{"formula": "PtAl2O4H", "sg": "R-3m", "xc": "DFT (PBE)", "energy of formation [eV per atom]": -2.1}
{"formula": "YNiGa", "sg": "No. 189", "xc": "DFT (r2SCAN)", "energy of formation [eV per atom]": -0.6}
{"formula": "Ni7O8", "sg": "No. 12", "xc": "r2SCAN+U", "energy of formation [eV per atom]": -1.1}
{"formula": "Mn2TlSbSe", "sg": "No. 107", "xc": "DFT (r2SCAN)", "energy of formation [eV per atom]": -0.5}
{"formula": "LiFeAs", "sg": "P-62m", "xc": "DFT (PBE)", "energy of formation [eV per atom]": -0.3}
{"formula": "Cs2HfTe3", "sg": "No. 63", "xc": "r2SCAN+rVV10", "energy of formation [eV per atom]": -1.2}
{"formula": "LuMnSn", "sg": "No. 129", "xc": "DFT (r2SCAN)", "energy of formation [eV per atom]": -0.5}
{"formula": "TaCo3B2", "sg": "No. 166", "xc": "DFT (r2SCAN)", "energy of formation [eV per atom]": -0.4}
{"formula": "Na2ZnS2", "sg": "No. 72", "xc": "r2SCANh", "energy of formation [eV per atom]": -1.2}
{"formula": "aluminum orthoarsenate", "sg": "No. 109", "xc": "DFT (r2SCAN)", "energy of formation [eV per atom]": -2.2, "experiment": "AlAsO4 (P3121): formation enthalpy = -1431.1 kJ/mol (298.15 K)"}
{"formula": "YCo2Ga3", "sg": "No. 191", "xc": "DFT (r2SCAN)", "energy of formation [eV per atom]": -0.4}
{"formula": "Ag2GeTe3", "sg": "No. 9", "xc": "DFT (r2SCAN)", "energy of formation [eV per atom]": -0.1}
{"formula": "gadolinium oxide hydroxide", "sg": "No. 62", "xc": "DFT (r2SCAN)", "energy of formation [eV per atom]": -2.7}
{"formula": "BaSmAuSe3", "sg": "No. 63", "xc": "DFT (PBE)", "energy of formation [eV per atom]": -1.5}
{"formula": "CuW3Te2I3", "sg": "No. 2", "xc": "r2SCAN+rVV10", "energy of formation [eV per atom]": 0.0}
{"formula": "Ta5WOs3Cu", "sg": "No. 160", "xc": "DFT (PBE)", "energy of formation [eV per atom]": -0.2}